Calculated properties

crystal, space group, case, method, volume per atom [A^3/atom]
tetragonal CuAlTi₂O₆, P4/mmm, -, LDA, 11
Co2Ni3Si10, I4/mmm, at 6 GPa, GFN1-xTB (tight binding), 14
HgMgSe2, P3m1, P3m1 order with 12% unlike pairs, PBEsol, 28
orthorhombic Ba₂SrTi₃O₉, Cmmm, -, PBEsol, 12